* GeSiC2 (P-6m2), -0.5% uniaxial strain along [11-20]: r²SCAN+rVV10 calculated minimum direct energy gap 1.869 eV
* SrZrO3 (strontium zirconium oxide) (R3c): HSE06 calculated minimum direct energy gap 5.362 eV
* BaCF (C2/m), -1.2% biaxial strain in the (001) plane: BEEF-vdW calculated minimum direct energy gap 3.618 eV
* Zn3MgSe2Te2 (P3m1), -1.2% biaxial strain in the (0001) plane: LDA calculated minimum direct energy gap 0.576 eV